Calculated properties

DFT (PBE) gives TaWSe<sub>2</sub>Te<sub>2</sub> (P3m1) a mean density of states in a window of roughly ±0.2 eV centred on E<sub>F</sub> of 0.504 states/eV per atom. DFT (PBEsol) predicts that PdCuAuSn (F-43m) (at 5 GPa) has a mean density of states in a window of roughly ±0.2 eV centred on E<sub>F</sub> of 0.343 states/eV per atom and an average v<sub>F</sub> of 9.685 10⁵ m/s. DFT (PBE) gives KInHf<sub>2</sub>Se<sub>6</sub> (Amm2) a mean density of states in a window of roughly ±0.2 eV centred on E<sub>F</sub> of 0.314 states/eV per atom. RPBE gives CoAlCu2 (P4mm) (on the lattice of CoNiCu2) a mean density of states in a window of roughly ±0.2 eV centred on E<sub>F</sub> of 0.742 states/eV per atom, a spin polarization around the Fermi energy of -47.53 % and a largest atomic spin magnetic moment of 0.595 Bohr magnetons. LAK predicts that Ni2Al5 (R-3m) (+0.8% biaxial strain in the (0001) plane) has a mean density of states in a window of roughly ±0.2 eV centred on E<sub>F</sub> of 0.328 states/eV per atom. rVV10 predicts that TaSi<sub>3</sub>C<sub>2</sub>Ge<sub>2</sub> (P3m1) has a mean density of states in a window of roughly ±0.2 eV centred on E<sub>F</sub> of 0.361 states/eV per atom. r²SCAN+rVV10 gives GeGa<sub>2</sub>Te<sub>4</sub> (R3m) a mean density of states in a window of roughly ±0.2 eV centred on E<sub>F</sub> of 0.196 states/eV per atom. rSCAN gives Be<sub>2</sub>TaScGa<sub>2</sub> (P-3m1) (at 4 GPa) a mean density of states in a window of roughly ±0.2 eV centred on E<sub>F</sub> of 0.344 states/eV per atom. DFT (PBEsol) gives MnCoPdFe (P4mm) a mean density of states in a window of roughly ±0.2 eV centred on E<sub>F</sub> of 1.008 states/eV per atom, an average v<sub>F</sub> of 2.091 10⁵ m/s, a spin polarization around the Fermi energy of -42.14 % and a largest atomic spin magnetic moment of 3.386 Bohr magnetons. DFT (r2SCAN) predicts that HfNiSi<sub>2</sub> (Pmn2<sub>1</sub>) (+2.25% biaxial strain parallel to (001), zero out-of-plane strain) has a mean density of states in a window of roughly ±0.2 eV centred on E<sub>F</sub> of 0.280 states/eV per atom. r²SCAN+SOC gives BiAlAsSb (R3m) a mean density of states in a window of roughly ±0.2 eV centred on E<sub>F</sub> of 0.462 states/eV per atom and an average v<sub>F</sub> of 9.541 10⁵ m/s. DFT (PBEsol) gives antiperovskite MgCNi<sub>3</sub> (at 6 GPa) a mean density of states in a window of roughly ±0.2 eV centred on E<sub>F</sub> of 0.841 states/eV per atom.